First-principles data

adsorbed SiF3 on the Si-terminated (110) surface of Mo3Si at a preadsorbed Si coverage of 14.8 atoms nm⁻², 1.35 nm² cell / rev-vdW-DF2 (remark: the surface itself rearranges; the layer has a lower arrangement that the search missed) / Bader charge on the adsorbate (net) -0.29 e / work function shift upon adsorption 0.40 eV / maximum harmonic vibrational wavenumber of the adsorbate 902 cm⁻¹
α-cristobalite SiO2(101) with a single-silanol density of 4.9 nm⁻², band of the wag of CH2 bonded to C and Si (mixed with the rock of CH3 bonded to C; one mode per cell) at the reacting site after the step O-H* + Si(nPr)Cl3 → O-Si(nPr)Cl2* + HCl, 1.6 nm² cell / r²SCAN+rVV10 (remark: such values missed their lab check in r2SCAN+rVV10; the product may have lower forms) / harmonic vibrational wavenumber ν̃ 1223 cm⁻¹
a-HfO2 terminated by OH at an areal density of 6.7 nm⁻², band of the O-H stretch of OH bonded to two Hf (the lower in wavenumber of 2 such; one mode per cell) at the reacting site after the step O-HfCl3* + H2O → O-HfCl2(OH)* + HCl (earlier: HfCl4 binds at O-H and loses Cl as HCl), 1.2 nm² cell / rev-vdW-DF2 (remark: such values missed their lab check in r2SCAN+rVV10; one small patch, and a learned potential made the glass; the product may have lower forms) / harmonic vibrational wavenumber ν̃ 3576 cm⁻¹
amorphous indium-zinc oxide (5:1 In:Zn), In atom (bonded to 5 O; 3.15 Å from the defect) at interstitial H (charge -1; as H on metal; nearest metals Zn at 1.7 Å, In at 1.9 Å, In at 2.3 Å, In at 3.1 Å and In at 3.4 Å) / r2SCAN (remark: such values missed their lab check, which had only other elements; a learned potential made the glass; usually not the lowest form at this charge) / indium-115 quadrupolar coupling C_Q 146 MHz / EFG asymmetry parameter η 0.58